Sc₆Sn₂SiTe₃ in C2/m, #12, at a pressure of 1 GPa; DFT (r2SCAN); N(E) within ~0.4 eV of EF 0.243 states/eV per atom
MgNiP in P-6m2; PBEsol+DMFT; maximum dynamically screened moment of a d shell in the paramagnetic state 0.036 μ_B; largest instantaneous d-shell moment m_inst 0.939 μ_B; quasiparticle mass renormalisation 1.156